At the ωB97M-V/C-PCM//B3LYP-D4 level, aqueous-phase Al–F scission of AlF2(H2O)3-F by HF (3 further explicit waters, etchant at 1 mol/L, a path on which the metal first binds the new group) (remark: this method missed its lab check) shows a ΔG of the product complex vs. separated reactants (25 °C) of -6.8 kJ/mol.

According to ωB97M-V/SMD//B3LYP-D4, the aqueous cleavage of the Si-Cl bond of Si(SiH3)3-Cl (a cluster model of silicon after a halogen's etch) by acid hydrolysis with H3O⁺ (1 further explicit water, etchant at 1 mol/L, direct path with no adduct) (remark: this method missed its lab check; a structure keeps a stray imaginary mode; with so few waters the separated reactants lie too high, so the etchant seems too reactive) has a ΔG of the product complex vs. separated reactants (25 °C) of 78.5 kJ/mol.

At the PBE0-D3(BJ)/SMD//B3LYP-D4 level, the wet-etch step in which aqueous H3PO4 breaks the Si-O bond of SiH2(OSiH3)-OSiH3 (a cluster representing HSQ) (3 further explicit waters, etchant at 1 mol/L, associative path) (remark: this method missed its lab check) shows a ΔG of the product complex vs. separated reactants (25 °C) of 23.6 kJ/mol.

At the ωB97M-V/SMD//B3LYP-D4 level, Ga–N bond cleavage in Ga(OH)F(H2O)-NHGa(OH)2(H2O) (a cluster model of GaN) by HF2⁻ in aqueous solution (3 further explicit waters, etchant at 1 mol/L, a path on which the metal first binds the new group) (remark: this method missed its lab check; includes the metal's uptake of water; the metal may hold too few waters; forms with a further bridge, which can be much lower, were left out) shows a ΔG of the product complex vs. separated reactants (25 °C) of -46.5 kJ/mol.

At the r2SCAN-D4/SMD//B3LYP-D4 level, SiF3–OSiH3 + H3O⁺(aq) (Si–O acid hydrolysis, SiO2 cluster model) (4 further explicit waters, etchant at 1 mol/L, associative path) (remark: this method missed its lab check; probably too high, as the hydronium must stay beside the bond) shows a ΔG of the product complex vs. separated reactants (25 °C) of 38.5 kJ/mol.

At the r2SCAN-D4/SMD//B3LYP-D4 level, the aqueous cleavage of the Zn-O bond of Zn(OH)(H2O)2-OSn(OH)3 (a cluster model of an oxide of In, Ga, Zn or Sn, such as IGZO or ITO) by oxalic acid (3 further explicit waters, etchant at 1 mol/L, a path on which the metal first binds the new group) (remark: this method missed its lab check; includes the metal's uptake of water; the metal may hold too few waters; forms with a further bridge, which can be much lower, were left out) shows a ΔG of the product complex vs. separated reactants (25 °C) of -160.8 kJ/mol.

According to PBE0-D3(BJ)/SMD//B3LYP-D4, the aqueous cleavage of the Si-N bond of Si(OSi(OH)3)(OH)2-NHSiH3 (a cluster model of nitride with silica on it) by HO2⁻ (keeping its O-O bond) (3 further explicit waters, etchant at 1 mol/L, associative path) (remark: this method missed its lab check) has a ΔG of the product complex vs. separated reactants (25 °C) of -38.7 kJ/mol.

According to LC-ωPBE-D3(BJ)/SMD//B3LYP-D4, cleavage of the Ge-Ge linkage in Ge(OGeH3)2(GeH3)-GeH3, a cluster model of Ge beneath its native oxide, by aqueous OH⁻ (3 further explicit waters, etchant at 1 mol/L, associative path) (remark: this method missed its lab check) has a ΔG of the product complex vs. separated reactants (25 °C) of 1.6 kJ/mol.

At the ωB97M-V/C-PCM//B3LYP-D4 level, aqueous Ge-O scission with H3PO4 as the etching species (Ge(OH)3-OGe(OH)3 cluster for GeO2) (4 further explicit waters, etchant at 1 mol/L, associative path) (remark: this method missed its lab check) shows a ΔG of the product complex vs. separated reactants (25 °C) of 19.4 kJ/mol.

At the r2SCAN-D4/SMD//B3LYP-D4 level, Zr–O bond cleavage in Zr(OH)3-OZr(OH)3 (a cluster model of ZrO2) by HF2⁻ in aqueous solution (4 further explicit waters, etchant at 1 mol/L, a path on which the metal first binds the new group) (remark: this method missed its lab check; includes the metal's uptake of water; the metal may hold too few waters; forms with a further bridge, which can be much lower, were left out) shows a ΔG of the product complex vs. separated reactants (25 °C) of -134.4 kJ/mol.

At the PBE0-D3(BJ)/SMD//B3LYP-D4 level, the oxidation of the Ga–P bond in the GaP cluster model Ga(OH)2(H2O)-PH2 by H2O2 in aqueous solution (6 further explicit waters, etchant at 1 mol/L, multistep oxidation) (remark: this method missed its lab check; includes the metal's uptake of water; the metal may hold too few waters) shows a ΔG of the product complex vs. separated reactants (25 °C) of -344.9 kJ/mol.

According to ωB97M-V/C-PCM//B3LYP-D4, HO2⁻ oxidation of the Si–H bond in SiH2(NH2)-H in water (cluster model of H-rich nitride or polysilazane) (3 further explicit waters, etchant at 1 mol/L, multistep oxidation) (remark: this method missed its lab check) has a ΔG of the product complex vs. separated reactants (25 °C) of -437.5 kJ/mol.